Simulation summary

At the DFT-r2SCAN level, Ca2Pt3AuAl4 [P-4m2, #115] shows a shear modulus μ of 21.3 GPa, an elastic modulus (E) of 60.0 GPa, a Poisson's coefficient ν of 0.41, a volumetric mass density of 8.44 g/cm3, a hydrostatic bulk modulus of 105 GPa and a universal anisotropic index of 0.89.
According to r²SCAN+rVV10, Cu6TaVTe8 [P-4m2] has a shear modulus μ of 23.6 GPa, an elastic modulus (E) of 58.7 GPa, a Poisson's coefficient ν of 0.24, a volumetric mass density of 6.70 g/cm3, a hydrostatic bulk modulus of 37.7 GPa and a universal anisotropic index of 0.01.
According to DFT-r2SCAN, ThHg2 [P63/mmc, #194] has a shear modulus μ of 38.7 GPa, an elastic modulus (E) of 101 GPa, a Poisson's coefficient ν of 0.31, a volumetric mass density of 13.6 g/cm3, a hydrostatic bulk modulus of 86.0 GPa and a universal anisotropic index of 0.29.
According to DFT-r2SCAN, Cs3(NH3)4F3 [I-43d] has a shear modulus μ of 9.1 GPa, an elastic modulus (E) of 24.1 GPa, a Poisson's coefficient ν of 0.33, a volumetric mass density of 3.21 g/cm3, a hydrostatic bulk modulus of 23.9 GPa and a universal anisotropic index of 0.00.
According to DFT-r2SCAN, Y4Cu3Ag [Pmmm, #47] has a shear modulus μ of 35.0 GPa, an elastic modulus (E) of 90.7 GPa, a Poisson's coefficient ν of 0.30, a volumetric mass density of 6.30 g/cm3, a hydrostatic bulk modulus of 74.3 GPa and a universal anisotropic index of 0.01.
In experiments on NiTe2O5 (Pnma), the density is 5.71 g/cm³ (single crystal). According to r²SCAN+U, NiTe2O5 [Pnma, #62] has a shear modulus μ of 26.8 GPa, an elastic modulus (E) of 69.6 GPa, a Poisson's coefficient ν of 0.30, a volumetric mass density of 5.68 g/cm3, a hydrostatic bulk modulus of 56.3 GPa and a universal anisotropic index of 0.74.
At the r²SCAN+rVV10 level, CsHg2Br5 [P21/m, #11] shows a shear modulus μ of 6.2 GPa, an elastic modulus (E) of 16.6 GPa, a Poisson's coefficient ν of 0.33, a volumetric mass density of 5.75 g/cm3, a hydrostatic bulk modulus of 16.0 GPa and a universal anisotropic index of 0.60.
According to DFT-r2SCAN, Ba3SrPt2O9 [P-3m1, #164] has a shear modulus μ of 56.0 GPa, an elastic modulus (E) of 145 GPa, a Poisson's coefficient ν of 0.30, a volumetric mass density of 7.71 g/cm3, a hydrostatic bulk modulus of 117 GPa and a universal anisotropic index of 0.38.